formula	symmetry	functional	result
BaSr2Cu	P4mm	DFT (PBEsol)	C33 27.94 GPa; C44 9.88 GPa; unscreened plasma energy averaged over polarisation directions 2.763 eV; free-carrier plasma energy in the ab plane 2.830 eV; intraband plasma energy for polarisation parallel to the c axis 2.625 eV; ⟨ρλ⟩ (orientational average) 21.90 10⁻¹⁶ Ω m²
Mo2TiCN2	P3m1	HSE06 hybrid DFT	C33 851.9 GPa; C44 204.1 GPa; largest on-site spin moment 0.302 μ_B; Poisson's ratio (Hill) 0.223; speed of sound (longitudinal, polycrystalline) 9.197 km/s; transverse wave speed c_T in a polycrystalline solid 5.489 km/s
ZnMgCsBO3Br2	R3	DFT (PBEsol)	C33 33.42 GPa; C44 5.90 GPa; Poisson's ratio (Hill) 0.342; speed of sound (longitudinal, polycrystalline) 3.902 km/s; transverse wave speed c_T in a polycrystalline solid 1.911 km/s; θ_D from elastic constants 219.1 K
Sn4NiIr	P4/mmm	HSE06 hybrid DFT	C33 175.9 GPa; C44 35.75 GPa; Poisson's ratio (Hill) 0.351; speed of sound (longitudinal, polycrystalline) 4.068 km/s; transverse wave speed c_T in a polycrystalline solid 1.950 km/s; θ_D from elastic constants 238.3 K